Simulation summary

| Compound | Case | Functional | Remark | Desorption energy of the gas-phase product [eV] |
|---|---|---|---|---|
| (101)-oriented α-cristobalite SiO2 with 4.9 single surface silanol groups per square nanometer | etch step (*O)3Si(OCH3) + HF(g) + H2O(g) → (*O)2SiF(OCH3) + *OH + H2O(g) (HF breaking the Si-O back bond, with H2O as the proton's relay), 1.63 nm² cell | HSE06-D3(BJ)//r2SCAN+rVV10 with a CCSD(T) cluster correction | not checked against measurements; a better way to the gas may need less; the product is barely a minimum | 0.49 |